## Al(CH3)2 adsorbed on Mo(111)
RPBE//rev-vdW-DF2 results
remark: the same calculation in rev-vdW-DF2 missed its lab check
formation energy E_f with respect to solid aluminum and gaseous CH4 and H2: -0.20 eV

## Ir(CH2CHCH2)3* → Ir(CH2CHCH2)2(CH2CHCH)* + H* on Al/Ir-terminated IrAl(110) with 2.8 preadsorbed CH2CHCH2 per nm², 1.79 nm² surface supercell
harmonic transition-state theory on rev-vdW-DF2 results
remark: this method missed its lab check on clean surfaces' barriers; may be too fast, as any rise to the separated fragments isn't counted
log10 k_f(200 °C) in s⁻¹: 8.5
log10 k_f(300 °C) in s⁻¹: 9.1
log10 k_f(400 °C) in s⁻¹: 9.6
log10 of the reactive sticking probability at 300 °C, assuming no blocking by the layer: -3.0